Computed values

* cubic Ir [Fm-3m, #225], freestanding 2.22-nm-thick (111)-oriented thin film, 10 atomic layers: r2SCAN meta-GGA density of states at the Fermi level 1.08 states/(eV atom)
* cubic CoSi2 [Fm-3m, #225], freestanding 1.23-nm-thick (111)-oriented thin film, 12 atomic layers, both faces Si-terminated and cut 0.77 Å above the next Co layer: r2SCAN meta-GGA density of states at the Fermi level 0.590 states/(eV atom)
* tetragonal WSi2 [I4/mmm, #139], freestanding 0.78-nm-thick (001)-oriented thin film, 6 atomic layers, both faces Si-terminated and cut 1.29 Å above the next W layer: r2SCAN meta-GGA density of states at the Fermi level 0.468 states/(eV atom)
* cubic RhSi [P2_13, #198], unsupported nanowire of diameter 0.44 nm with its axis along [110], made, 8 atoms per repeat, as Rh4Si4: PBEsol + non-self-consistent spin-orbit coupling on rescaled r2SCAN geometries (remark: partly reconstructed from the ideal cut) density of states at the Fermi level 0.841 states/(eV atom)
* cubic IrAl [Pm-3m, #221], random substitution of iridium by aluminum, 6.1 per 100 lattice sites, or 12% of the Ir sites: LDA on PBEsol geometries density of states at the Fermi level 0.31 states/(eV atom)
* orthorhombic NiSi [Pnma, #62], random substitution of silicon by phosphorus, 3.1 per 100 lattice sites, or 6% of the Si sites: r2SCAN on PBEsol geometries density of states at the Fermi level 0.28 states/(eV atom)
* cubic Cu [Fm-3m, #225], unsupported nanowire of diameter 0.92 nm with its axis along [100], made, 21 atoms per repeat: PBEsol on rescaled r2SCAN geometries density of states at the Fermi level 0.424 states/(eV atom)
* cubic RuAl [Pm-3m, #221], freestanding 1.48-nm-thick (110)-oriented thin film, 7 atomic layers: RPBE on rescaled r2SCAN geometries (remark: functionals differ widely on its moments) density of states at the Fermi level 0.862 states/(eV atom)
* cubic AuAl2 [Fm-3m, #225], random vacancies on the Al sublattice, 5.8 per 100 lattice sites, or 9% of the Al sites: r2SCAN on PBEsol geometries density of states at the Fermi level 0.32 states/(eV atom)
* cubic Mo [Im-3m, #229], freestanding 0.73-nm-thick (111)-oriented thin film, 8 atomic layers: PBEsol + non-self-consistent spin-orbit coupling on rescaled r2SCAN geometries density of states at the Fermi level 0.948 states/(eV atom)
* MoSi2 [I4/mmm], randomly placed B atoms on Si sites, 5.8 per 100 lattice sites, or 9% of the Si sites: r2SCAN on PBEsol geometries density of states at the Fermi level 0.26 states/(eV atom)
* cubic Al [Fm-3m, #225], freestanding 0.23-nm-thick (111)-oriented thin film, 1 atomic layer: r2SCAN meta-GGA density of states at the Fermi level 0.582 states/(eV atom)
* orthorhombic TiSi2 [Cmcm, #63], random distribution of interstitial oxygen, 3.0 per 100 lattice sites: GGA-PBEsol density of states at the Fermi level 0.31 states/(eV atom)
* NiSi2 [Fm-3m], randomly placed Ni vacancies, 12.1 per 100 lattice sites, or 36% of the Ni sites: GGA-PBEsol density of states at the Fermi level 0.32 states/(eV atom)
* cubic CoSi [P2_13, #198], unsupported nanowire of diameter 0.43 nm with its axis along [100], made, 6 atoms per repeat, as Co3Si3: r2SCAN meta-GGA (remark: partly reconstructed from the ideal cut; magnetic here, unlike the bulk, perhaps spuriously; functionals differ widely on its moments) density of states at the Fermi level 0.426 states/(eV atom)
* tetragonal NbAs [I4_1md, #109], freestanding 1.18-nm-thick (001)-oriented thin film, 8 atomic layers, unlike faces with the top one Nb-terminated, with 8.3 O atoms/nm² adsorbed in an ordered layer on the top face: RPBE on rescaled r2SCAN geometries electronic density of states D(EF) per atom of the conducting material 0.314 states/(eV atom)
* MoP [P-6m2], free-standing 0.58 nm diameter [2-1-10] nanowire, 6 atoms per repeat, as Mo3P3: PBEsol on rescaled r2SCAN geometries (remark: functionals differ widely on its moments; its moments gain little, and may vanish with more k-points) density of states at the Fermi level 0.623 states/(eV atom)
* hexagonal TaN [P-6m2, #187], random substitution of nitrogen by carbon, 5.9 per 100 lattice sites, or 12% of the N sites: r2SCAN on PBEsol geometries density of states at the Fermi level 0.31 states/(eV atom)
* tetragonal Ru2Al3 [I4/mmm, #139], random distribution of interstitial oxygen, 6.0 per 100 lattice sites: LDA on PBEsol geometries (remark: a cell changed shape, which a film might not allow) density of states at the Fermi level 0.29 states/(eV atom)
* cubic HfN [Fm-3m, #225], random substitution of nitrogen by carbon, 2.9 per 100 lattice sites, or 6% of the N sites: GGA-PBEsol density of states at the Fermi level 0.32 states/(eV atom)
* tetragonal TaP [I4_1md, #109], freestanding 1.74-nm-thick (112)-oriented thin film, 16 atomic layers, unlike faces with the top one Ta-terminated: PBEsol on rescaled r2SCAN geometries (remark: functionals differ widely on its moments) density of states at the Fermi level 0.361 states/(eV atom)
* hexagonal Ru [P6_3/mmc, #194], random substitution of ruthenium by phosphorus, 3.1 per 100 lattice sites: LDA on PBEsol geometries density of states at the Fermi level 0.79 states/(eV atom)
* hexagonal Os [P6_3/mmc, #194], unsupported nanowire of diameter 1 nm with its axis along [0001], made, 24 atoms per repeat: RPBE on rescaled r2SCAN geometries (remark: functionals differ widely on its moments) density of states at the Fermi level 1.20 states/(eV atom)
* VSi2 [P6222], randomly placed Si vacancies, 3.2 per 100 lattice sites, or 5% of the Si sites: GGA-PBEsol density of states at the Fermi level 0.49 states/(eV atom)
* cubic Al3Sc [Pm-3m, #221], random substitution of scandium by aluminum, 12.0 per 100 lattice sites, or 48% of the Sc sites: GGA-PBEsol density of states at the Fermi level 0.42 states/(eV atom)
* orthorhombic YAl [Cmcm, #63], random substitution of aluminum by yttrium, 6.2 per 100 lattice sites, or 12% of the Al sites: r2SCAN on PBEsol geometries (remark: even the perfect host changes shape in PBEsol, so it may not keep this structure; a cell changed shape, which a film might not allow) density of states at the Fermi level 0.95 states/(eV atom)
* amorphous RhAl, melt-quenched: GGA-PBEsol (remark: a learned potential made the glass) N(EF) 0.45 states/(eV atom), energy above the Pm-3m crystal 0.366 eV/atom
* hexagonal TaSi2 [P6_222, #180], random distribution of interstitial oxygen, 5.8 per 100 lattice sites: r2SCAN on PBEsol geometries (remark: the interstitials may not be on their most stable site) density of states at the Fermi level 0.30 states/(eV atom)
* cubic TiC [Fm-3m, #225], random vacancies on the Ti sublattice, 2.9 per 100 lattice sites, or 6% of the Ti sites: r2SCAN on PBEsol geometries density of states at the Fermi level 0.25 states/(eV atom)
* cubic Ag [Fm-3m, #225], freestanding 4.03-nm-thick (111)-oriented thin film, 17 atomic layers: r2SCAN meta-GGA density of states at the Fermi level 0.267 states/(eV atom)
* cubic Al3Li [Pm-3m, #221], random vacancies on the Al sublattice, 5.8 per 100 lattice sites, or 8% of the Al sites: LDA on PBEsol geometries density of states at the Fermi level 0.35 states/(eV atom)
* tetragonal Al3Ti [I4/mmm, #139], random substitution of titanium by aluminum, D022 structure, 6.2 per 100 lattice sites, or 25% of the Ti sites: LDA on PBEsol geometries density of states at the Fermi level 0.43 states/(eV atom)